Calculated properties

DFT-r2SCAN gives cubic InZnAgLa (space group #216) a reflectance trough wavelength of 410 nm and a dip reflectivity R$_{dip}$ of 45 %.
DFT-r2SCAN gives orthorhombic Pd$_2$Ni$_2$La$_3$Si$_4$ (space group #71) a width of the hyperbolic region of 0.00 eV and a mean interband ε″ (800–2500 nm) of 31.
DFT-r2SCAN gives monoclinic Cu$_2$IrMg$_8$ (space group #12) a NN Mg–Cu separation of 2.66 Å and a NN Mg–Ir separation of 2.67 Å.
DFT-r2SCAN predicts that hexagonal Rh$_{12}$Sr$_2$Ge$_7$ (space group #174) has an average Bader charge of Sr of 1.37 e, an average Bader charge of Rh of -0.40 e and an average Bader charge of Ge of 0.29 e.